First-principles data

Mg2Zn3Si4As9 [C2, no. 5] / DFT-r2SCAN / ρ_calc: 4.25 g/cm³ / decomposition energy ΔEd (compound minus competing phases): 53 meV per atom / E_coh per atom: 3.21 eV per atom / density of states at the Fermi level: 0.23 per eV per atom
Tl6SeCl4 [P4/mnc, no. 128] / r2SCAN+rVV10 / ρ_calc: 7.47 g/cm³ / decomposition energy ΔEd (compound minus competing phases): 13 meV per atom / E_coh per atom: 3.00 eV per atom